First-principles data

DFT (PBEsol) run on La3FeO6 (Cmc21), no spin finished: volume = 15.2 Å³/atom